vdW-DF-cx predicts that AsCl5Rb2 (space group I4mm) (remark: doubtful) has a hole mass (harmonic mean over directions) of 2.197 m_e. PET-OMat-S (machine-learned potential) gives N2TaW (space group Cmc21) a volume of 11 Å³/atom.